At the r²SCAN level, CaScGe$_{2}$(0 0 1) (Pmmn, No. 59) shows a γ$_{surf}$ of 0.51 J m⁻².